Calculated properties

Formula, Symmetry, Case, Method, Remark, Result
Pt2CrTiO6, Cmmm, -, r2SCAN+U, -, E_f -1.69 eV atom⁻¹
PdInF5, #15, -, r2SCAN, -, "largest atom-resolved magnetic moment 1.40 μB; saturation magnetisation μ_0M_s 0.00 T; lowest energy among non-FM spin configurations, referenced to FM -25 meV per magnetic atom"
Ni2CoS6, #61, temperature: 300, Boltzmann equation in r2SCAN, "without scattering by electrons or spins; metallic, and in good metals electrons carry most of the heat; the lattice part leaves out scattering by electrons, so may be too high", directionally averaged lattice thermal conductivity κ_L at room temperature from the r2SCAN phonon BTE 9.01 W/(m·K); smallest eigenvalue of the κ_L tensor at room temperature (r2SCAN-BTE) 7.74 W/(m·K); ratio of maximum to minimum directional lattice thermal conductivity at room temperature from the Boltzmann transport equation with the r2SCAN functional 1.25
CaCl2F8, #97, -, r2SCAN, -, bulk modulus K 37 GPa